| Crystal | Space group | Theory | Remark | Result |
|---|---|---|---|---|
| YCoMnF₇ | No. 33 | r²SCAN+U | - | maximum local magnetic moment 4.25 Bohr magnetons; saturation magnetization 0.00 T; FM stabilisation energy against the most favourable competing order -11 meV per magnetic atom |
| Ca₂Fe₂TaN₅ | No. 1 | DFT (r2SCAN) | - | maximum local magnetic moment 3.24 Bohr magnetons; saturation magnetization 0.00 T; FM stabilisation energy against the most favourable competing order -343 meV per magnetic atom |
| Mn₃H₂ | No. 63 | DFT (r2SCAN) | - | maximum local magnetic moment 3.91 Bohr magnetons; saturation magnetization 0.62 T; magnitude of the spin polarisation P at the Fermi energy 72 %; FM stabilisation energy against the most favourable competing order -152.3 meV per magnetic atom |
| Cu₂B₂O₅ | No. 12 | r²SCAN+U | - | maximum local magnetic moment 0.72 Bohr magnetons; saturation magnetization 0.00 T; FM stabilisation energy against the most favourable competing order -19.3 meV per magnetic atom |
| YIn₃N₄ | No. 164 | DFT (r2SCAN) | the magnetic order is undecided | maximum local magnetic moment 0.24 Bohr magnetons; saturation magnetization 0.01 T; magnitude of the spin polarisation P at the Fermi energy 62 %; FM stabilisation energy against the most favourable competing order 0.0 meV per magnetic atom |
| NaFeS₂ | No. 122 | DFT (r2SCAN) | - | maximum local magnetic moment 3.42 Bohr magnetons; saturation magnetization 0.00 T; FM stabilisation energy against the most favourable competing order -503 meV per magnetic atom |
| LiCuZnMn₃O₈ | No. 198 | r²SCAN+U | - | maximum local magnetic moment 2.74 Bohr magnetons; saturation magnetization 0.76 T; FM stabilisation energy against the most favourable competing order 11 meV per magnetic atom |
| L12-ordered Fe₃Au | - | DFT (r2SCAN) | - | maximum local magnetic moment 3.02 Bohr magnetons; saturation magnetization 1.89 T; magnitude of the spin polarisation P at the Fermi energy 75 %; FM stabilisation energy against the most favourable competing order 150 meV per magnetic atom |